{"formula": "ZrN", "sg": "P-6m2, hexagonal", "case": "nonmagnetic calculation", "xc": "r²SCAN+rVV10", "formation enthalpy [eV/atom]": -1.61, "observed": "ZrN (Fm-3m): formation enthalpy -368.4 kJ/mol, or -1.909 eV/atom (298 K)"}
{"formula": "TlLaTe4", "sg": "P4/nbm", "xc": "r²SCAN+rVV10", "formation enthalpy [eV/atom]": -0.90}
{"formula": "orthorhombic perovskite YbCrO3", "xc": "r²SCAN+U", "formation enthalpy [eV/atom]": -3.00}
{"formula": "LaSbS3", "sg": "P2_1/c, monoclinic", "xc": "r²SCAN+D4", "formation enthalpy [eV/atom]": -1.38}
{"formula": "HfTiN2", "sg": "P4/mmm, tetragonal", "xc": "r2SCAN", "formation enthalpy [eV/atom]": -1.89}
{"formula": "Mg4Hf12N15H", "sg": "I4/mmm, tetragonal", "case": "nonmagnetic calculation", "xc": "r2SCAN", "formation enthalpy [eV/atom]": -1.68}
{"formula": "layered perovskite Sr2Nb2O7", "sg": "Cmc2_1, orthorhombic", "xc": "r2SCAN", "formation enthalpy [eV/atom]": -3.21}
{"formula": "Rh2NbAl", "sg": "Fm-3m, cubic", "xc": "r2SCAN", "formation enthalpy [eV/atom]": -0.70}
{"formula": "Zr48GeSi15", "sg": "P1", "xc": "r2SCAN", "formation enthalpy [eV/atom]": -0.60}
{"formula": "CsHf2Sb3O12", "sg": "R-3c, rhombohedral", "xc": "PBE0", "formation enthalpy [eV/atom]": -2.07}
{"formula": "Li2NiOF2", "sg": "P4/nmm, tetragonal", "xc": "r²SCAN+rVV10", "formation enthalpy [eV/atom]": -2.50}
{"formula": "SbSeS5", "sg": "P1, triclinic", "xc": "r²SCAN+rVV10", "formation enthalpy [eV/atom]": -0.01}